Computed values

Crystal, Symmetry, Case, Functional, Calculated band gap [eV]
YVS4, P-1, at 2 GPa, DD-RSH-CAM, 2.70